DFT results

bare Si(100), with buckled dimers (p(2×2)), reaction GaMe3 → GaMe2* + Me* (dissociative adsorption), 1.18 nm² cell / r²SCAN+rVV10 / d_Ga–Si (newly formed bond, final state): 2.38 angstrom / d_C–Si (newly formed bond, final state): 1.88 angstrom